Compound; Space group; Case; Functional; Remark; Result
TiNb; I4/mmm, #139; neutral Ti(Nb) center (site 2 of 2), 32-atom cell; HSE03; -; density of states within about 0.4 eV of the Fermi level 1.317 states/eV per atom
Mn3Ir2Se8; C2/m; -; r2SCAN+rVV10; not the ground state; "density of states within about 0.4 eV of the Fermi level 0.282 states/eV per atom; spin polarisation near the Fermi level 49.86 %; largest spin moment on one atom 4.493 μB"